Computed values

With PBEsol, we obtain for Va$_\text{Fe}^{0}$ in FeNiZn$_2$ [P4mm, #99] (vs. pure elements, 32 atoms/cell) an E$_{form}$ of 1.58 eV.
With BLYP, we obtain for a neutral P vacancy in Ba2ScP2 [C2/c] (30-atom cell, from the pure elements) (remark: doubtful: it includes the strain energy of another functional's geometry) an E$_{form}$ of 4.35 eV.
Calculations on Va$_\text{Ga}^{0}$ (5-fold site) in SrRhGa$_3$ [I4mm, #107] (vs. pure elements, 25 atoms/cell) with LDA (remark: doubtful: it includes the strain energy of another functional's geometry) yield an E$_{form}$ of 1.70 eV.
With r2SCAN, we obtain for a neutral Fe vacancy in Fe4AlSi3 [P4/mmm] (32-atom cell, from the pure elements) an E$_{form}$ of 1.41 eV.
Calculations on Va$_\text{Fe}^{0}$ in Ba$_3$RuFe$_2$O$_9$ [P$\bar{3}$m1, #164] (vs. pure elements, 30 atoms/cell) with HSE06 (remark: doubtful: it includes the strain energy of another functional's geometry) yield an E$_{form}$ of 6.37 eV.
With SevenNet-l3i5 (machine-learned potential), we obtain for Ga$_\text{Y}^{0}$ in Y$_2$Ir$_4$GaGe$_3$ [P$\bar{4}$m2, #115] (vs. pure elements, 30 atoms/cell) an E$_{form}$ of 3.08 eV.
Calculations on Va$_\text{Ca}^{0}$ in Ca$_2$Pt$_4$ZnSn$_3$ [P$\bar{4}$m2, #115] (vs. pure elements, 30 atoms/cell) with PET-OMat-S (machine-learned potential) (remark: doubtful: it relaxed to a cell whose proportions differ from the given one's by over 8%) yield an E$_{form}$ of 2.78 eV.
Calculations on a neutral Sn vacancy (site 2 of 3) in Sr2Zn5Sn3 [P4mm] (30-atom cell, from the pure elements) with PET-MAD-S 1.6 (machine-learned potential) yield an E$_{form}$ of 0.99 eV.
Calculations on Va$_\text{Te}^{0}$ (site 2 of 5) in MgHg$_4$Te$_5$ [Cm, #8] (vs. pure elements, 30 atoms/cell) with HSE06 (remark: doubtful: it includes the strain energy of another functional's geometry) yield an E$_{form}$ of 1.54 eV.
With PBEsol, we obtain for a neutral Ga-on-N antisite (1-fold site) in Ga5N2P2Sb [Cm] (30-atom cell, from the pure elements) (remark: doubtful: a label or description may not fit the structure that was computed) an E$_{form}$ of 0.11 eV.
With r2SCAN, we obtain for a neutral Nb vacancy in K3Nb2BiO9 [P-3m1] (30-atom cell, from the pure elements) an E$_{form}$ of 17.66 eV.
Calculations on Va$_\text{Rh}^{0}$ (site 1 of 2) in Rh$_3$Ni [I4/mmm, #139] (supercell size: 32 atoms, chemical potential limit: Rh-rich) with SevenNet-0 (machine-learned potential) yield an E$_{form}$ of 1.44 eV.
With PBEsol, we obtain for a Na(Bi)× center in rhombohedral NaSc2BiO6 [R3] (40-atom cell, chemical potentials of the pure elements) an E$_{form}$ of 5.66 eV.
Calculations on a neutral Ca vacancy in Ca2YCu9 [C2/m] (36-atom cell, from the pure elements) with HSE06 (remark: doubtful: it includes the strain energy of another functional's geometry) yield an E$_{form}$ of 0.33 eV.
Calculations on Va$_\text{Al}^{0}$ in MnAu$_2$Al [P6$_3$/mmc, #194] (vs. pure elements, 32 atoms/cell) with r²SCAN+rVV10 (remark: doubtful) yield an E$_{form}$ of 1.60 eV.
With LDA, we obtain for a neutral Si-on-Ge antisite (site 8 of 8) in SnGe8Si3 [Pm] (24-atom cell, from the pure elements) (remark: doubtful: it includes the strain energy of another functional's geometry) an E$_{form}$ of 0.04 eV.
Calculations on Va$_\text{Al}^{0}$ (next to 1 N) in Al$_3$N$_2$As [P6$_3$mc, #186] (vs. pure elements, 48 atoms/cell) with PET-OMat-S (machine-learned potential) yield an E$_{form}$ of -1.24 eV.
Calculations on a neutral La interstitial in LaNi3Cu2 [P6/mmm] (36-atom cell, from the pure elements) with r2SCAN yield an E$_{form}$ of 0.83 eV.
Calculations on Va$_\text{Cd}^{0}$ (site 2 of 3) in Cd$_6$S$_5$Se [C2, #5] (vs. pure elements, 36 atoms/cell) with MACE-MPA-0 (machine-learned potential) yield an E$_{form}$ of 2.50 eV.
With BEEF-vdW, we obtain for Va$_\text{P}^{0}$ (10-fold site) in Ni$_{12}$P$_5$ [P$\bar{1}$, #2] (supercell size: 34 atoms, chemical potential limit: P-rich) (remark: doubtful: it includes the strain energy of another functional's geometry) an E$_{form}$ of 1.86 eV.
With PBEsol, we obtain for Se$_\text{Te}^{0}$ (site 1 of 3) in Cd$_8$SSe$_2$Te$_5$ [Pmm2, #25] (vs. pure elements, 32 atoms/cell) an E$_{form}$ of -0.39 eV.
With optPBE-vdW, we obtain for U$_\text{Sb}^{0}$ in rocksalt uranium antimonide (supercell size: 32 atoms, chemical potential limit: Sb-rich) (remark: doubtful: it includes the strain energy of another functional's geometry) an E$_{form}$ of 2.11 eV.
Calculations on O$_\text{i}^{0}$ in Na$_2$AgSbCl$_6$ [R3, #146] (vs. pure elements, 40 atoms/cell) with HSE06 (remark: doubtful: it includes the strain energy of another functional's geometry) yield an E$_{form}$ of 0.94 eV.
Calculations on Zr$_\text{Au}^{0}$ (next to 5 Au, 1 Sc and 4 Zr) in ScZr$_2$Au$_6$ [C2/m, #12] (vs. pure elements, 27 atoms/cell) with PBEsol yield an E$_{form}$ of 1.41 eV.